trigonal Ba6O18PtTi5 (P3m1), at 600 kelvin | DFT-r2SCAN | lattice thermal conductivity: 1.6 W m⁻¹ K⁻¹ | phonon thermal conductivity of the isotopically pure crystal: 1.6 W m⁻¹ K⁻¹ | lattice contribution to the thermal conductivity with 100 nm grains: 1.5 W m⁻¹ K⁻¹ | lattice heat diffusivity: 0.56 mm²/s | ρc_v: 2.91 MJ/(m³ K) | heat-capacity-weighted anharmonic linewidth-to-frequency ratio in percent: 8.0
double perovskite Ba2INaO6, at 600 kelvin | DFT-r2SCAN | lattice thermal conductivity: 1.8 W m⁻¹ K⁻¹ | phonon thermal conductivity of the isotopically pure crystal: 1.8 W m⁻¹ K⁻¹ | lattice contribution to the thermal conductivity with 100 nm grains: 1.6 W m⁻¹ K⁻¹ | lattice heat diffusivity: 0.66 mm²/s | ρc_v: 2.67 MJ/(m³ K) | heat-capacity-weighted anharmonic linewidth-to-frequency ratio in percent: 7.6